First-principles data

Compound, Case, Theory, Result
fourth intermediate in the aqueous oxidation of the Si-H bond of SiH(NH2)2-H (a cluster model of hydrogen-rich nitride or polysilazane) by H2O2, "3 further explicit waters, etchant at 1 mol/L, multistep oxidation; at this point: adduct", ωB97M-V/SMD//B3LYP-D4, Wiberg bond index of the Si–H bond to the leaving group 0.76; intrinsic atomic orbital (IAO) charge on the Si center 1.26 e; IAO charge q(H) of the leaving atom -0.27 e
first transition state in the aqueous cleavage of the Si-H bond of Si(SiH3)3-H (a cluster model of silicon) by F⁻, "1 further explicit water, etchant at 1 mol/L, associative path; at this point: Si-F forms", ωB97M-V/SMD//B3LYP-D4, Wiberg bond index of the Si–H bond to the leaving group 0.93; intrinsic atomic orbital (IAO) charge on the Si center 0.23 e; IAO charge q(H) of the leaving atom -0.13 e; forming-bond Si–F Wiberg index 0.16
"first transition state in the aqueous cleavage of the Si-H bond of Si-H at a corner of a ten-atom cage cut from silicon and capped with H, as on a (111) face (a cluster model of silicon) by NH2O⁻", "3 further explicit waters, etchant at 1 mol/L, associative path; at this point: Si-O forms", ωB97M-V/SMD//B3LYP-D4, Wiberg bond index of the Si–H bond to the leaving group 0.93; intrinsic atomic orbital (IAO) charge on the Si center 0.15 e; IAO charge q(H) of the leaving atom -0.10 e; forming-bond Si–O Wiberg index 0.11
first transition state in the aqueous cleavage of the Si-H bond of Si(CH3)3-H (a cluster model of hydrogen-rich SiC or SiCO) by water, "3 further explicit waters, in pure water, direct path with no adduct; at this point: Si-O forms and Si-H breaks", ωB97M-V/SMD//B3LYP-D4, Wiberg bond index of the Si–H bond to the leaving group 0.14; intrinsic atomic orbital (IAO) charge on the Si center 1.50 e; IAO charge q(H) of the leaving atom -0.66 e; forming-bond Si–O Wiberg index 0.50
"second transition state in the aqueous oxidation of the Si-H bond of Si(OH)-H on an edge of a ten-atom cage cut from silicon and capped with H, as on a (100) face (a cluster model of silicon) by ClO⁻", "3 further explicit waters, etchant at 1 mol/L, multistep oxidation; at this point: H-O forms, Si-H breaks and O-Cl breaks", ωB97M-V/SMD//B3LYP-D4, Wiberg bond index of the Si–H bond to the leaving group 0.62; intrinsic atomic orbital (IAO) charge on the Si center 0.94 e; IAO charge q(H) of the leaving atom -0.13 e
intermediate in the aqueous oxidation of the Si-H bond of Si(OSiH3)2(SiH3)-H (a cluster model of silicon's native oxide) by peracetic acid with HF, "3 further explicit waters, etchant at 1 mol/L, its parts already together, multistep oxidation; at this point: adduct", ωB97M-V/SMD//B3LYP-D4, Wiberg bond index of the Si–H bond to the leaving group 0.83; intrinsic atomic orbital (IAO) charge on the Si center 1.21 e; IAO charge q(H) of the leaving atom -0.20 e
the intermediate in the aqueous cleavage of the Si-H bond of SiH(SiH3)(OH)-H (a cluster model of silicon) by water, "3 further explicit waters, in pure water, associative path; at this point: adduct", ωB97M-V/SMD//B3LYP-D4, Wiberg bond index of the Si–H bond to the leaving group 0.77; intrinsic atomic orbital (IAO) charge on the Si center 0.94 e; IAO charge q(H) of the leaving atom -0.30 e
second transition state in the aqueous oxidation of the Si-H bond of SiH(SiH3)(OH)-H (a cluster model of silicon) by H2O2, "3 further explicit waters, etchant at 1 mol/L, multistep oxidation; at this point: H-O forms, Si-H breaks, O-O breaks and H transfer", ωB97M-V/SMD//B3LYP-D4, Wiberg bond index of the Si–H bond to the leaving group 0.57; intrinsic atomic orbital (IAO) charge on the Si center 1.00 e; IAO charge q(H) of the leaving atom -0.20 e
the second transition state in the aqueous oxidation of the Si-H bond of Si(OSiH3)2(SiH3)-H (a cluster model of silicon's native oxide) by H2O2 with F⁻, "3 further explicit waters, etchant at 1 mol/L, its parts already together, multistep oxidation; at this point: H-O forms, Si-H breaks, O-O breaks and H transfer", ωB97M-V/SMD//B3LYP-D4, Wiberg bond index of the Si–H bond to the leaving group 0.57; intrinsic atomic orbital (IAO) charge on the Si center 1.30 e; IAO charge q(H) of the leaving atom -0.21 e
first transition state in the aqueous cleavage of the Si-H bond of SiH(NH2)2-H (a cluster model of hydrogen-rich nitride or polysilazane) by HF, "3 further explicit waters, etchant at 1 mol/L, associative path; at this point: Si-F forms", ωB97M-V/SMD//B3LYP-D4, Wiberg bond index of the Si–H bond to the leaving group 0.90; intrinsic atomic orbital (IAO) charge on the Si center 1.25 e; IAO charge q(H) of the leaving atom -0.17 e; forming-bond Si–F Wiberg index 0.09
the second transition state in the aqueous oxidation of the Si-H bond of SiH(GeH3)2-H (a cluster model of SiGe) by H2O2 with NH3, "3 further explicit waters, etchant at 1 mol/L, its parts already together, multistep oxidation; at this point: H-O forms, Si-H breaks and O-O breaks", ωB97M-V/SMD//B3LYP-D4, Wiberg bond index of the Si–H bond to the leaving group 0.53; intrinsic atomic orbital (IAO) charge on the Si center 0.59 e; IAO charge q(H) of the leaving atom -0.17 e
"first intermediate in the aqueous cleavage of the Si-H bond of Si-H at a corner of a ten-atom cage cut from silicon and capped with H, as on a (111) face (a cluster model of silicon) by OH⁻ with N(CH3)4⁺", "3 further explicit waters, etchant at 1 mol/L, its parts already together, associative path; at this point: adduct", ωB97M-V/SMD//B3LYP-D4, Wiberg bond index of the Si–H bond to the leaving group 0.89; intrinsic atomic orbital (IAO) charge on the Si center 0.51 e; IAO charge q(H) of the leaving atom -0.15 e; Si-O Wiberg bond order (new bond) 0.50
intermediate in the aqueous cleavage of the Si-H bond of Si(OSiH3)2(SiH3)-H (a cluster model of silicon's native oxide) by HF2⁻, "3 further explicit waters, etchant at 1 mol/L, associative path; at this point: adduct", ωB97M-V/SMD//B3LYP-D4, Wiberg bond index of the Si–H bond to the leaving group 0.85; intrinsic atomic orbital (IAO) charge on the Si center 1.25 e; IAO charge q(H) of the leaving atom -0.21 e; Si-F Wiberg bond order (new bond) 0.38
first intermediate in the aqueous cleavage of the Si-H bond of SiH(NH2)2-H (a cluster model of hydrogen-rich nitride or polysilazane) by HF2⁻, "3 further explicit waters, etchant at 1 mol/L, associative path; at this point: adduct", ωB97M-V/SMD//B3LYP-D4, Wiberg bond index of the Si–H bond to the leaving group 0.85; intrinsic atomic orbital (IAO) charge on the Si center 1.33 e; IAO charge q(H) of the leaving atom -0.24 e; Si-F Wiberg bond order (new bond) 0.46
the second intermediate in the aqueous cleavage of the Si-H bond of SiH2(NH2)-H (a cluster model of hydrogen-rich nitride or polysilazane) by F⁻, "3 further explicit waters, etchant at 1 mol/L, associative path; at this point: adduct", ωB97M-V/SMD//B3LYP-D4, Wiberg bond index of the Si–H bond to the leaving group 0.89; intrinsic atomic orbital (IAO) charge on the Si center 1.05 e; IAO charge q(H) of the leaving atom -0.22 e; Si-F Wiberg bond order (new bond) 0.44